First-principles data

Task: estimate the HSE06-D3(BJ)//r2SCAN+rVV10 result for the reaction [C6H6N]* + MoO2Cl2 → Cl* + [C6H6N]MoO2Cl at a full inhibitor layer of aniline (bound by aniline + OH* → C6H6N* + H2O; 4.3 per nm²) on amorphous InGaZnO4 with 6.9 OH/nm² (cell footprint 1.16 nm²) (remark: not checked against measurements; one patch of a glass that a learned potential made; the slab has a lower form).
Answer: energy change of reaction from isolated reactants to adsorbed products -1.06 eV and net reaction energy with reactants and products at infinite separation -0.10 eV